First-principles data

At the r2SCAN level, Ba2LaRh9 in R-3m shows an electrons per atom (filled shells, Rh 4d) of 8.3 and a band centre from the Fermi level (filled shells, Rh 4d) of -2.20 eV. At the r2SCAN level, Nb2TaC2 in No. 71 shows a permittivity at 633 nm (ε1) of 5.8 and a permittivity at 633 nm (ε2) of 22.